Computed values

r²SCAN run on amorphous InGaZnO4 (cooled at 270 K/ps), O atom (bonded to 2 In and 2 Zn; 3.53 Å from the defect) at interstitial H (charge -1; as a hydroxyl; nearest metals In at 2.5 Å, In at 2.5 Å, In at 2.8 Å, Zn at 2.8 Å and In at 3.0 Å) (remark: such values missed their lab check; a learned potential made the glass; metals trap two of the electrons, and in HSE06 such forms are almost never as stable as charge +1) finished: NQCC C_Q for ¹⁷O = 1.60 MHz, asymmetry ηQ of the quadrupole coupling tensor = 0.14
HSE06 on r²SCAN geometries run on gallium zinc oxide (amorphous, 2 Ga per 1 Zn), O atom (bonded to 2 Ga and 1 Zn; 3.31 Å from the defect) at an O vacancy holding one H (charge -1; as H on metal; the missing O was bonded to 2 Ga and 1 Zn; nearest metals Ga at 1.4 Å, Zn at 1.5 Å, Ga at 2.1 Å, Zn at 3.1 Å and Ga at 3.3 Å) (remark: such values missed their lab check; a learned potential made the glass; metals trap two of the electrons, and in HSE06 such forms are almost never as stable as charge +1) finished: NQCC C_Q for ¹⁷O = 4.38 MHz
r²SCAN run on amorphous In-Ga oxide (In:Ga = 1:1), O atom (bonded to 1 In and 2 Ga at 1.81 to 2.30 Å), defect-free, quenched sample 2 (remark: such values missed their lab check; a learned potential made the glass) finished: NQCC C_Q for ¹⁷O = 6.22 MHz, asymmetry ηQ of the quadrupole coupling tensor = 0.34
r²SCAN run on amorphous In-Ga-Zn oxide (In:Ga:Zn = 1:1:4), O atom (bonded to 1 In, 1 Ga and 1 Zn; 2.44 Å from the defect) at interstitial H (charge -1; as a hydroxyl; nearest metals Zn at 2.4 Å, Zn at 2.4 Å, Ga at 3.1 Å, In at 3.4 Å and Ga at 3.4 Å) (remark: such values missed their lab check; a learned potential made the glass; metals trap two of the electrons, and in HSE06 such forms are almost never as stable as charge +1) finished: NQCC C_Q for ¹⁷O = 4.62 MHz, asymmetry ηQ of the quadrupole coupling tensor = 0.17
HSE06 on r²SCAN geometries run on gallium zinc oxide (amorphous, 5 Ga per 1 Zn), O atom (bonded to 2 Ga; 2.74 Å from the defect) at interstitial H (charge -1; as H on metal; nearest metals Ga at 1.6 Å, Ga at 2.5 Å, Ga at 2.8 Å, Ga at 3.0 Å and Ga at 3.3 Å) (remark: such values missed their lab check; a learned potential made the glass; usually not the lowest form at this charge; the sign means little, as η is near 1) finished: NQCC C_Q for ¹⁷O = -5.46 MHz
HSE06 on r²SCAN geometries run on a-InGaZnO (In:Ga:Zn = 1:1:2), O atom (bonded to 2 In and 2 Zn; 3.63 Å from the defect) at interstitial H (charge -1; as H on metal; nearest metals Zn at 1.7 Å, Zn at 1.7 Å, Ga at 2.5 Å, Zn at 3.0 Å and Ga at 3.2 Å) (remark: such values missed their lab check; a learned potential made the glass; usually not the lowest form at this charge; the sign means little, as η is near 1) finished: NQCC C_Q for ¹⁷O = -3.21 MHz
r²SCAN run on indium zinc oxide (amorphous, 5 In per 1 Zn), O atom (bonded to 3 In; 2.81 Å from the defect) at interstitial H (charge +1; as a hydroxyl; nearest metals Zn at 2.6 Å, In at 2.7 Å, Zn at 2.8 Å, In at 2.9 Å and In at 3.2 Å) (remark: such values missed their lab check; a learned potential made the glass) finished: NQCC C_Q for ¹⁷O = 4.75 MHz, asymmetry ηQ of the quadrupole coupling tensor = 0.24